Crystal	Space group	Case	Method	Energy relative to the unstrained cell [meV/atom]	Uniaxial stress, positive in tension [GPa]
Cd3MgO7Zn3	Cm, No. 8	+0.8% uniaxial strain along [001]	MACE-MPA-0 (machine-learned potential)	0.357	1.015